DFT results

crystal & symmetry & case & method & remark & result \\
\hline
Al$_3$Pt$_4$Ti & I4/mmm & with the lattice vectors of TiRu$_4$Al$_3$ & HSE06 & - & wavenumber of the lowest-lying optical phonon at the Brillouin zone centre (negative if imaginary) 35.02 cm^-1 \\
ScCsS$_2$ & P6$_3$/mmc & uniaxially strained by -3% along [1$\bar{1}$00] & HSE06 & - & wavenumber of the lowest-lying optical phonon at the Brillouin zone centre (negative if imaginary) 47.29 cm^-1 \\
Cd$_2$SrK$_2$S$_4$ & C2/m & - & r2SCAN & - & wavenumber of the lowest-lying optical phonon at the Brillouin zone centre (negative if imaginary) 49.91 cm^-1 \\
SnPb$_2$MgS$_4$ & C2/m & under 3 GPa pressure & HSE06 & - & wavenumber of the lowest-lying optical phonon at the Brillouin zone centre (negative if imaginary) 54.19 cm^-1 \\
AlCsTe$_2$ & C2 & with the lattice vectors of CsGaTe$_2$ & PBEsol & - & wavenumber of the lowest-lying optical phonon at the Brillouin zone centre (negative if imaginary) 20.00 cm^-1; mean clamped-ion dielectric constant 4.354; n$_∞$ (orientational average) 2.087 \\
Lu$_2$B & R$\bar{3}$m & with the lattice vectors of Gd$_2$B & PBEsol & - & wavenumber of the lowest-lying optical phonon at the Brillouin zone centre (negative if imaginary) 89.41 cm^-1 \\
CuRuAl$_2$ & Fm$\bar{3}$m & with the lattice vectors of Ti$_2$RuCu & BEEF-vdW & - & wavenumber of the lowest-lying optical phonon at the Brillouin zone centre (negative if imaginary) 112.6 cm^-1 \\
CuPt-ordered In2SbAs & R3m & - & PBEsol & metallic, and in good metals electrons carry most of the heat; the lattice part leaves out scattering by electrons, so may be too high & wavenumber of the lowest-lying optical phonon at the Brillouin zone centre (negative if imaginary) 34.92 cm^-1; lattice thermal conductivity at 300 K, averaged over x, y and z 10.20 W m-1 K-1; lattice thermal conductivity perpendicular to the c axis at 300 K 10.17 W m-1 K-1; c-axis lattice thermal conductivity at 300 K 10.25 W m-1 K-1; isotopically pure lattice thermal conductivity κ$_{pure}$ at 300 K, averaged over x, y and z 10.24 W m-1 K-1 \\